Computed values

| Compound | Space group | Theory | Remark | Result |
|---|---|---|---|---|
| ZrTi3S8 | P1 | mBJ | - | hole effective mass (harmonic mean over directions) 0.883 m_0 |
| diphosphorus trisulfide (P$_2$S$_3$) | Pnma | rVV10 | - | hole effective mass (harmonic mean over directions) 0.714 m_0 |
| NaC2N2Br | C2/m | HSE | doubtful | hole effective mass (harmonic mean over directions) 1.686 m_0 |
| RbNaAg$_2$Te$_2$ | P$\bar{3}$m1 | r²SCAN | - | hole effective mass (harmonic mean over directions) 0.197 m_0 |
| In$_3$Al$_2$P$_4$Sb | R3m | r2SCAN+rVV10 | - | hole effective mass (harmonic mean over directions) 0.268 m_0 |
| Sr$_4$S$_3$Se | Pm$\bar{3}$m | LDA | - | hole effective mass (harmonic mean over directions) 0.450 m_0; polycrystalline shear modulus in the Voigt-Reuss-Hill approximation 35.28 GPa; Hill Young's modulus E$_H$ 87.52 GPa; c$_{11}$ 132.3 GPa; c$_{12}$ 18.15 GPa |
| MgAg$_2$SiS$_4$ | Pmn2$_1$ | GGA-PBEsol | - | hole effective mass (harmonic mean over directions) 1.010 m_0; polycrystalline shear modulus in the Voigt-Reuss-Hill approximation 17.25 GPa; Hill Young's modulus E$_H$ 47.46 GPa; largest normal-mode wavenumber at the simulation cell's Brillouin-zone center 520.7 1/cm; VRH Poisson's ratio 0.375; longitudinal acoustic velocity (polycrystalline average) 4.702 km s⁻¹ |
| Pb$_5$ZnS$_3$Se$_3$ | R3 | r²SCAN | - | hole effective mass (harmonic mean over directions) 0.731 m_0 |
| InAl2NP2 | Imm2 | HLE17 | doubtful | hole effective mass (harmonic mean over directions) 0.371 m_0 |
| NaLaTi2O6 | R3 | rev-vdW-DF2 | - | hole effective mass (harmonic mean over directions) 2.610 m_0 |
| KNaMgTe$_2$ | I$\bar{4}$m2 | GGA-PBEsol | - | hole effective mass (harmonic mean over directions) 0.676 m_0; c$_{11}$ 36.61 GPa; c$_{12}$ 9.41 GPa; c$_{13}$ 8.38 GPa; c$_{33}$ 32.62 GPa |
| NaHg2AlS4 | I-42m | OFR2 | - | hole effective mass (harmonic mean over directions) 0.652 m_0 |
| LaPtSb | F$\bar{4}$3m | GGA-PBEsol | doubtful: the gap is so narrow that the bands may be inverted | hole effective mass (harmonic mean over directions) 0.072 m_0 |
| HgMg$_3$S$_4$ | P$\bar{4}$m2 | LDA | - | hole effective mass (harmonic mean over directions) 0.613 m_0 |
| NbPtGa | F$\bar{4}$3m | LDA | doubtful | hole effective mass (harmonic mean over directions) 0.157 m_0 |
| Gd6TeO12 | R-3 | HSEsol | - | hole effective mass (harmonic mean over directions) 1.722 m_0; polycrystalline shear modulus in the Voigt-Reuss-Hill approximation 73.81 GPa; Hill Young's modulus E$_H$ 191.4 GPa; c$_{11}$ 253.4 GPa; c$_{12}$ 121.3 GPa; c$_{13}$ 98.67 GPa |
| InAl3SbAs3 | Pm | GGA-PBEsol | - | hole effective mass (harmonic mean over directions) 0.198 m_0 |
| CuMg$_2$AlS$_4$ | I$\bar{4}$ | r2SCAN+D4 | doubtful | hole effective mass (harmonic mean over directions) 1.823 m_0 |
| KAgMgSeS | P$\bar{1}$ | SOGGA | - | hole effective mass (harmonic mean over directions) 0.643 m_0 |
| BAl$_2$P$_2$As | I$\bar{4}$m2 | GGA-PBEsol | - | hole effective mass (harmonic mean over directions) 0.286 m_0; polycrystalline shear modulus in the Voigt-Reuss-Hill approximation 53.58 GPa; Hill Young's modulus E$_H$ 135.9 GPa; c$_{11}$ 176.8 GPa; c$_{12}$ 36.23 GPa |
| CdZn$_2$Te$_3$ | Cc | LDA | - | hole effective mass (harmonic mean over directions) 0.143 m_0 |
| Li$_2$BeSiSe$_4$ | I$\bar{4}$ | r2SCAN+D3(BJ) | - | hole effective mass (harmonic mean over directions) 0.497 m_0 |
| potassium dichloroiodate(I) (KICl$_2$) | R$\bar{3}$m | LDA | - | hole effective mass (harmonic mean over directions) 1.069 m_0; polycrystalline shear modulus in the Voigt-Reuss-Hill approximation 6.62 GPa; Hill Young's modulus E$_H$ 17.71 GPa; c$_{11}$ 30.03 GPa; c$_{12}$ 19.12 GPa |
| NaIrTe$_2$ | P$\bar{3}$m1 | SG4 | - | hole effective mass (harmonic mean over directions) 0.467 m_0; polycrystalline shear modulus in the Voigt-Reuss-Hill approximation 27.49 GPa; Hill Young's modulus E$_H$ 69.72 GPa; c$_{11}$ 124.8 GPa; c$_{12}$ 42.18 GPa |